DFT results

Crystal, Symmetry, Case, Method, Remark, Result
TaSSe, "P63mc, hexagonal", -, PBE+D3(BJ), -, formation energy per atom -1.00 eV atom⁻¹
Ta4NiAl11, "C222, orthorhombic", +1% biaxial strain in the (001) plane, EAM (force field), doubtful: it relaxed to a cell whose proportions differ from the given one's by over 8%, strain energy per atom 1.812 meV/atom; average in-plane stress (tensile positive) 1.646 GPa